{"compound": "Na₂ZnSn₄Ge (sodium zinc tin germanide)", "space_group": "#9", "system": "(010) surface plane", "method": "DFT-r2SCAN", "workfunction [eV]": 3.74}
{"compound": "Ta₆InSb (tantalum indium antimonide)", "space_group": "#200", "system": "(211) surface plane", "method": "DFT-r2SCAN", "workfunction [eV]": 4.01}